Calculated properties

HSE06+D3(BJ) run on an O dangling bond (backed by one Si) with F in place of the O near the interface of amorphous SiO2 on monolayer MoS2, 0.5 Å into the amorphous SiO2 from interface 1 (remark: one site in one model; not checked against measurements) finished: passivation reaction energy (negative if exothermic) exchanging atoms with F2 molecules and O2 molecules (Fermi level at mid-gap of monolayer MoS2) = -3.26 eV
RPBE//rev-vdW-DF2 run on SiI₃ on Si-terminated hexagonal MoSi₂(10-11) (remark: the same calculation in rev-vdW-DF2 missed its lab check; the surface itself rearranges; an adsorbate has partly split) finished: E_f [HI(g)/SiH₄(g)/H₂(g) reference] = -1.87 eV